Computed values

We ran HSE06-D3(BJ)//r2SCAN+rVV10 on the reaction O-Si(SiCl3)Cl2* + H2 → O-SiH(SiCl3)Cl* + HCl (co-reactant's ligand exchange; following O-H* + Si2Cl6 → O-Si(SiCl3)Cl2* + HCl; the grafted Si is bonded to one O of the surface; SiCl3 = trichlorosilyl) on hydroxylated α-cristobalite SiO₂(101) (single silanols, 4.9 OH/nm²) (lateral cell size 1.63 nm²) (remark: not checked against measurements) and found that its reactant adsorption energy (negative if bound) is -0.09 eV, its net energy change from isolated reactants to isolated products is 0.92 eV, its reaction energy ΔE from non-interacting reactants to adsorbed products, desorption not included is 0.67 eV and its ΔE for desorption of the volatile product is 0.25 eV.